DFT results

diamond cubic Si (Fd-3m), substitutional nitrogen dopant next to a substitutional sulfur dopant, charge 0, spin 1/2, about C3v symmetry, nucleus: Si with 1 N at 1.83 Å and 3 Si at 2.36 to 2.42 Å, 4.58 Å from the atom with the most spin, mean of 3 alike / DD-PBE0 on HSE06 geometries (remark: the cell is far too small for this state; sensitive to the k-mesh; rough, as it's sensitive to the k-mesh; the isotropic part lacks core polarization) / isotropic ²⁹Si hyperfine coupling a: -5.37 MHz / axial ²⁹Si hyperfine coupling b (A∥ = a + 2b): -1.19 MHz
α-quartz SiO2 (P3221), P on Si's site next to Sn on Si's site, charge 0, spin 1/2, about C1 symmetry, nucleus: Si with 4 O at 1.59 to 1.63 Å, 3.34 Å from the atom with the most spin / HSE06 (remark: the isotropic part lacks core polarization) / isotropic ²⁹Si hyperfine coupling a: -18.4 MHz / axial ²⁹Si hyperfine coupling b (A∥ = a + 2b): -1.12 MHz
zinc-blende SiGe, cobalt-on-silicon substitution, an ordered alloy, charge 0, spin 1/2, about C3v symmetry, nucleus: Si with 4 Ge at 2.39 to 2.40 Å, 7.84 Å from the atom with the most spin, mean of 3 alike / r2SCAN on HSE06 geometries (remark: may be spin-contaminated; the isotropic part lacks core polarization) / isotropic ²⁹Si hyperfine coupling a: -5.30 MHz / axial ²⁹Si hyperfine coupling b (A∥ = a + 2b): -0.57 MHz
4H-SiC, ruthenium-on-silicon substitution, 4H polytype, charge +1, spin 1/2, on the hexagonal site of Si, about C1 symmetry, nucleus: Si with 4 C at 1.87 to 1.92 Å, 3.1 Å from the atom with the most spin / r2SCAN on HSE06 geometries (remark: sensitive to the k-mesh; the isotropic part lacks core polarization) / isotropic ²⁹Si hyperfine coupling a: -33.7 MHz / axial ²⁹Si hyperfine coupling b (A∥ = a + 2b): -4.02 MHz
β-Si$_{3}$N$_{4}$, technetium-on-silicon substitution, charge 0, spin 1/2, about Cs symmetry, nucleus: Si with 4 N at 1.72 to 1.73 Å, 5.32 Å from the atom with the most spin, mean of 2 alike / HSE06 (remark: the isotropic part lacks core polarization) / isotropic ²⁹Si hyperfine coupling a: -2.34 MHz / axial ²⁹Si hyperfine coupling b (A∥ = a + 2b): -0.28 MHz
sinoite (Si$_{2}$N$_{2}$O), manganese-on-silicon substitution, charge -1, spin 2, about C1 symmetry, nucleus: Si with 1 O at 1.63 Å and 3 N at 1.68 to 1.73 Å, 2.96 Å from the atom with the most spin / r2SCAN on HSE06 geometries (remark: the isotropic part lacks core polarization) / isotropic ²⁹Si hyperfine coupling a: -5.53 MHz / axial ²⁹Si hyperfine coupling b (A∥ = a + 2b): -0.64 MHz
monoclinic ZrO$_{2}$, carbon-on-oxygen substitution next to a silicon-on-zirconium substitution, charge +3, spin 1/2, on the O site with 3 Zr at a mean 2.09 Å, about C1 symmetry, nucleus: Si with 4 O at 1.71 to 1.84 Å and 1 C at 1.85 Å, part of the defect, 1.85 Å from the atom with the most spin / HSE06 (remark: the isotropic part lacks core polarization) / isotropic ²⁹Si hyperfine coupling a: -55.0 MHz / axial ²⁹Si hyperfine coupling b (A∥ = a + 2b): -5.52 MHz
zircon-type HfSiO$_{4}$, silicon-on-hafnium antisite defect next to a silicon-on-hafnium antisite defect, charge +3, spin 3/2, about C1 symmetry, nucleus: Si with 4 O at 1.60 to 1.71 Å, part of the defect, 7.06 Å from the atom with the most spin / DD-PBE0 on HSE06 geometries (remark: the isotropic part lacks core polarization) / isotropic ²⁹Si hyperfine coupling a: 0.13 MHz / axial ²⁹Si hyperfine coupling b (A∥ = a + 2b): -0.08 MHz